We ran r²SCAN on the (011) surface of KClO3 (Pnma) (ending in O over K) and found that its height of occupied surface states above the valence-band maximum (VBM) is 0.21 eV and its directionally averaged tensile surface stress is 0.2 N/m.
When the (10-1) monoclinic K4Mo2O6S2·3H2O surface (C2/c) (top layer K, then S) is calculated with r²SCAN, the height of occupied surface states above the valence-band maximum (VBM) is 0.20 eV and the directionally averaged tensile surface stress is 0.2 N/m.
When the (010) surface of ZnBeSe2 (Pmc21) (ending in Se over Be) is calculated with r²SCAN, the height of occupied surface states above the valence-band maximum (VBM) is 0.11 eV and the directionally averaged tensile surface stress is 0.3 N/m.
We ran r²SCAN on the (110) surface of Zn2PN3 (Cmc21) (ending in half a plane of Zn over N) and found that its height of occupied surface states above the valence-band maximum (VBM) is 0.25 eV, its onset of empty surface states below the bulk CB edge is 0.60 eV and its directionally averaged tensile surface stress is 0.0 N/m.
When the (100) cubic BaGe2S5 surface (Fd-3m) (top layer S, then 2 S (out of Ge2S2), half a layer of Ba, 2 Ge (out of Ge2S2) and 4 S) is calculated with r2SCAN+rVV10, the height of occupied surface states above the valence-band maximum (VBM) is 0.95 eV and the directionally averaged tensile surface stress is 0.3 N/m.
When the (100) rock-salt CsH surface (Fm-3m) (top layer CsH, then CsH) is calculated with r2SCAN+rVV10, the height of occupied surface states above the valence-band maximum (VBM) is 0.10 eV and the directionally averaged tensile surface stress is 0.1 N/m.
When the (110) half-Heusler IrTiSb surface (top layer IrTiSb, then IrTiSb) is calculated with r²SCAN, the height of occupied surface states above the valence-band maximum (VBM) is 0.13 eV, the onset of empty surface states below the bulk CB edge is 0.64 eV and the directionally averaged tensile surface stress is 1.9 N/m.
We ran r²SCAN on the (001) surface of NaBC4O8 (Cmcm) (ending in O over O and C) and found that its height of occupied surface states above the valence-band maximum (VBM) is 0.24 eV and its directionally averaged tensile surface stress is 0.2 N/m.